clean (100)-oriented TiN surface, reaction [C2H3O2]* + Ru(EtCp)(NC4H4) → EtCp* + [C2H3O2]Ru(NC4H4)* (Ru(EtCp)(NC4H4) = (ethylcyclopentadienyl)(pyrrolyl)ruthenium) at a full inhibitor layer of acetic acid (bound by AcOH → C2H3O2* + ½ H2; 5.6 per nm²), at a gas pressure of 10 Pa, in a 1.78 nm² simulation cell
functional: transition-state theory on r2SCAN+rVV10
remark: not checked against measurements; from a constrained structure, not a true saddle; its electronic state is in doubt; the final products' energy is unknown; with estimated vibrations
log10 of the net turnover frequency in s⁻¹ at 150 °C, neglecting competing reactions: -55.1
log10 of the net turnover frequency in s⁻¹ at 250 °C, neglecting competing reactions: -44.8
log10 of the net turnover frequency in s⁻¹ at 350 °C, neglecting competing reactions: -37.7

bare amorphous HfO2, reaction Ru(tmm)(CO)3 → Ru(tmm)(CO)2* + CO (Ru(tmm)(CO)3 = tricarbonyl(trimethylenemethane)ruthenium) at a full inhibitor layer of aniline (bound by aniline → C6H6N* + H*; 1.7 per nm²), 1.19 nm² cell, gas at 10 Pa
functional: transition-state theory on ωB97M-V//r2SCAN+rVV10
remark: not checked against measurements; an unconfirmed saddle; one patch of a glass that a learned potential made; with estimated vibrations
log10 of the net turnover frequency in s⁻¹ at 150 °C, neglecting competing reactions: -13.4
log10 of the net turnover frequency in s⁻¹ at 250 °C, neglecting competing reactions: -11.0
log10 of the net turnover frequency in s⁻¹ at 350 °C, neglecting competing reactions: -9.4

bare Mo(110) surface, reaction Si(OH)(OtBu)3 → Si(OH)(OtBu)2* + OtBu* (Si(OH)(OtBu)3 = tris(tert-butoxy)(hydroxy)silane) at a full inhibitor layer of butanethiol (bound by BuSH → C4H9S* + ½ H2; 5.9 per nm²), at a gas pressure of 10 Pa, in a 1.54 nm² simulation cell
functional: transition-state theory on rev-vdW-DF2//r2SCAN+rVV10
remark: not checked against measurements; a structure isn't fully relaxed; a surface atom is drawn up, over an unknown barrier; from a constrained structure, not a true saddle; the final products' energy is unknown; with estimated vibrations
log10 of the net turnover frequency in s⁻¹ at 150 °C, neglecting competing reactions: -120.5
log10 of the net turnover frequency in s⁻¹ at 250 °C, neglecting competing reactions: -98.2
log10 of the net turnover frequency in s⁻¹ at 350 °C, neglecting competing reactions: -83.1

amorphous SiO2 with 4.1 OH per nm², reaction O-H* + RuCpEt(CO)2 → O-Ru(C5H5)(CO)2* + C2H6 (RuCpEt(CO)2 = dicarbonyl(cyclopentadienyl)(ethyl)ruthenium) at a full inhibitor layer of acetic acid (bound by AcOH + OH* → C2H3O2* + H2O; 3.4 per nm²), less one molecule per cell,, 1.45 nm² cell, gas at 10 Pa
functional: transition-state theory on optB88-vdW//r2SCAN+rVV10
remark: not checked against measurements; one patch of a glass that a learned potential made; the slab has a lower form; with estimated vibrations
log10 of the net turnover frequency in s⁻¹ at 150 °C, neglecting competing reactions: -8.0
log10 of the net turnover frequency in s⁻¹ at 250 °C, neglecting competing reactions: -6.7
log10 of the net turnover frequency in s⁻¹ at 350 °C, neglecting competing reactions: -5.8

bare W(110), reaction [C8H17O3P]H* + HfCl4 → [C8H17O3P]HfCl3* + HCl at a full inhibitor layer of octylphosphonic acid (bound by OctPO3H2 → PC8H18O3* + ½ H2; 5.4 per nm²), less one molecule per cell,, 1.48 nm² cell, gas at 10 Pa
functional: transition-state theory on r2SCAN+rVV10
remark: not checked against measurements; from a constrained structure, not a true saddle; the final products' energy is unknown; the reference layer relaxed to a lower form; the top may be a constrained point on the way into the layer; with estimated vibrations
log10 of the net turnover frequency in s⁻¹ at 150 °C, neglecting competing reactions: -32.4
log10 of the net turnover frequency in s⁻¹ at 250 °C, neglecting competing reactions: -26.4
log10 of the net turnover frequency in s⁻¹ at 350 °C, neglecting competing reactions: -22.3

silicon (100)-(2×1) surface in which every dimer carries one NH$_2$ group and one hydrogen atom (NH$_2$ always on the same side of the row), reaction Si-H* + Ru(EtCp)2 → Si-Ru(EtCp)* + EtCpH (Ru(EtCp)2 = bis(ethylcyclopentadienyl)ruthenium) at a full inhibitor layer of butanethiol (bound by BuSH + NH2* → C4H9S* + NH3; 3.4 per nm²), at a gas pressure of 10 Pa, in a 1.18 nm² simulation cell
functional: transition-state theory on HSE06-D3(BJ)//r2SCAN+rVV10
remark: not checked against measurements; with estimated vibrations
log10 of the net turnover frequency in s⁻¹ at 150 °C, neglecting competing reactions: -27.6
log10 of the net turnover frequency in s⁻¹ at 250 °C, neglecting competing reactions: -23.0
log10 of the net turnover frequency in s⁻¹ at 350 °C, neglecting competing reactions: -19.8

bare Ru(0001) surface, reaction HfCp(NMe2)3 → Hf(C5H5)(NMe2)2* + NMe2* (HfCp(NMe2)3 = (cyclopentadienyl)tris(dimethylamido)hafnium) at a full inhibitor layer of butyltrihydroxysilane (bound by Si(nBu)(OH)3 → SiC4H11O3* + ½ H2; 5.1 per nm²), less one molecule per cell,, at a gas pressure of 10 Pa, in a 1.57 nm² simulation cell
functional: transition-state theory on r2SCAN+rVV10
remark: not checked against measurements; from a constrained structure, not a true saddle; the final products' energy is unknown; the reference layer relaxed to a lower form; with estimated vibrations
log10 of the net turnover frequency in s⁻¹ at 150 °C, neglecting competing reactions: -54.5
log10 of the net turnover frequency in s⁻¹ at 250 °C, neglecting competing reactions: -45.4
log10 of the net turnover frequency in s⁻¹ at 350 °C, neglecting competing reactions: -39.2

4H-SiC(0001), with one OH on each top Si atom, reaction O-H* + HfCp(NMe2)3 → O-Hf(C5H5)(NMe2)2* + HNMe2 (HfCp(NMe2)3 = (cyclopentadienyl)tris(dimethylamido)hafnium), 0.98 nm² cell, gas at 10 Pa
functional: transition-state theory on ωB97M-V//r2SCAN+rVV10
remark: r2SCAN+rVV10 missed its lab check on sticking probabilities; a higher saddle may lie on the way; on the hexagonally stacked one of this polytype's two terraces
log10 of the net turnover frequency in s⁻¹ at 150 °C, neglecting competing reactions: 3.1
log10 of the net turnover frequency in s⁻¹ at 250 °C, neglecting competing reactions: 1.8
log10 of the net turnover frequency in s⁻¹ at 350 °C, neglecting competing reactions: 0.9
log10 of the net turnover frequency in s⁻¹ at 450 °C, neglecting competing reactions: 0.3

amorphous MoO3 with 4.1 OH per nm² (a model of molybdenum's native oxide), reaction O-H* + Ru(EtCp)2 → O-Ru(EtCp)* + EtCpH (Ru(EtCp)2 = bis(ethylcyclopentadienyl)ruthenium) at a full inhibitor layer of bis(dimethylamino)dimethylsilane (bound by SiMe2(NMe2)2 + H* → SiC4H12N* + C2H7N; 2.0 per nm²), less one molecule per cell,, 1.46 nm² cell, gas at 10 Pa
functional: transition-state theory on HSE06-D3(BJ)//r2SCAN+rVV10
remark: not checked against measurements; from a constrained structure, not a true saddle; one patch of a glass that a learned potential made; the adsorbed precursor is ionized, so this holds only at about one per cell; with estimated vibrations
log10 of the net turnover frequency in s⁻¹ at 150 °C, neglecting competing reactions: -20.1
log10 of the net turnover frequency in s⁻¹ at 250 °C, neglecting competing reactions: -16.5
log10 of the net turnover frequency in s⁻¹ at 350 °C, neglecting competing reactions: -14.0

non-crystalline Al$_2$O$_3$ with 7.2 surface OH groups per square nanometer, reaction [C8H11O2Si]* + Mo(CO)6 → [C8H11O2Si]Mo(CO)5* + CO at a full inhibitor layer of trimethoxy(phenyl)silane (bound by SiPh(OMe)3 + H* → SiC8H11O2* + CH4O; 1.8 per nm²), at a gas pressure of 10 Pa, in a 1.11 nm² simulation cell
functional: transition-state theory on rev-vdW-DF2//r2SCAN+rVV10
remark: not checked against measurements; one patch of a glass that a learned potential made; the slab has a lower form; with estimated vibrations
log10 of the net turnover frequency in s⁻¹ at 150 °C, neglecting competing reactions: -11.1
log10 of the net turnover frequency in s⁻¹ at 250 °C, neglecting competing reactions: -8.9
log10 of the net turnover frequency in s⁻¹ at 350 °C, neglecting competing reactions: -7.4

bare Cu(111), reaction [C11H19O2]* + Ru(tmm)(CO)3 → [C11H19O2]Ru(tmm)(CO)2* + CO (Ru(tmm)(CO)3 = tricarbonyl(trimethylenemethane)ruthenium) at a full inhibitor layer of 2,2,6,6-tetramethyl-3,5-heptanedione (enol) (bound by Hthd → C11H19O2* + ½ H2; 1.3 per nm²), 1.48 nm² cell, gas at 10 Pa
functional: transition-state theory on r2SCAN+rVV10
remark: not checked against measurements; from a constrained structure, not a true saddle; with estimated vibrations
log10 of the net turnover frequency in s⁻¹ at 150 °C, neglecting competing reactions: -17.4
log10 of the net turnover frequency in s⁻¹ at 250 °C, neglecting competing reactions: -14.3
log10 of the net turnover frequency in s⁻¹ at 350 °C, neglecting competing reactions: -12.1

bare cubic-phase TaN(100) with a distortion, reaction MoCl5 → MoCl4* + Cl* at a full inhibitor layer of pyridine (bound by pyridine → C5H4N* + ½ H2; 5.2 per nm²), less one molecule per cell,, at a gas pressure of 10 Pa, in a 1.54 nm² simulation cell
functional: transition-state theory on r2SCAN+rVV10
remark: not checked against measurements; each molecule is taken to wait as the bound ion; from a constrained structure, not a true saddle; the adsorbed precursor is ionized, so this holds only at about one per cell; the ideal slab's distortion is peculiar to this cell; the product can fall back, so it assumes a further step that takes 1 s; the top may be a constrained point on the way into the layer; with estimated vibrations
log10 of the net turnover frequency in s⁻¹ at 250 °C, neglecting competing reactions: 2.7
log10 of the net turnover frequency in s⁻¹ at 400 °C, neglecting competing reactions: 1.5
log10 of the net turnover frequency in s⁻¹ at 550 °C, neglecting competing reactions: 0.7